Q: What does r2SCAN give for Ba3O12SrZr4 (space group #137)?
A: The volume per atom is 14.6 Å³/atom.

Q: What does Boltzmann equation in r2SCAN+rVV10 give for BiCuOSe (space group #129) (temperature: 300)?
A: The r2SCAN BTE mode-averaged phonon linewidth normalized by frequency at 300 K is 13.81 %.